Simulation summary

We ran HSE06 on a (110)-oriented tetragonal Mg-Zr-Zn compound MgZr₄Zn surface (space group P4/mmm) (slab thickness = 8.9 Å) and found that its computed energy band gap is 0.0 eV.

We ran HSE06 on a (112̄0)-oriented rhombohedral Ag-Cu-Al compound Ag₄Cu₃Al surface (space group R3m) (slab thickness = 7.0 Å) and found that its DOS near EF (about ±0.2 eV) is 0.231 states/eV per atom.

When monoclinic Fr₂Ag₄Cu₂Te₃S (space group Cm) is calculated with HSE06 (remark: doubtful: it relaxed to a cell whose proportions differ from the given one's by over 8%), the computed energy band gap is 2.8 eV.

We ran r²SCAN on an atomically thin sheet of triclinic barium rhodium fluoride BaRh₂F₁₂ (space group P1̄) (1 ML) and found that its computed energy band gap is 0.3 eV.

We ran LDA on a (112̄0)-oriented hexagonal strontium platinum antimonide SrPtSb surface (space group P6̄m2) (slab thickness = 4.5 Å) (remark: doubtful: it includes the strain energy of another functional's geometry) and found that its surface formation energy is 0.9 J m⁻².

We ran AM05 on orthorhombic Nb₂Ru₂CN (space group Imma) and found that its average volume per atom is 12 Å^3/atom.

We ran AM05 on a (110)-oriented tetragonal Ta-Pt compound TaPt₂ surface (space group I4/mmm) (slab thickness = 7.2 Å) and found that its E_vac − EF is 4.6 eV.

We ran HSEsol on a neutral Hf vacancy (V(Hf)) (6-fold site) in hexagonal Hf₃B₂Bi (space group P6₃/mmc) (36-atom host supercell) and found that its DOS near EF (about ±0.4 eV) is 0.352 states/eV per atom.

We ran PET-MAD-S 1.6 (machine-learned potential) on monoclinic Ba-Sr-Ca-Sn compound Ba₃SrCa₄Sn₄ (space group Pm) and found that its average volume per atom is 37 Å^3/atom.

When a substitutional Fe impurity at the Cu site (Fe(Cu)) in hexagonal strontium copper germanide SrCuGe (space group P6̄m2) (1 out of 8) is calculated with N12 (remark: doubtful), the DOS near EF (about ±0.4 eV) is 0.630 states/eV per atom.

We ran PBEsol on Ba2Mn2AlIn5 (space group I4/mmm) (remark: not the ground state) and found that its B0 is 55 GPa.

We ran GW (G0W0 from r²SCAN) on Nb2VGa3F18 (space group P-1) and found that its computed energy band gap is 2.8 eV.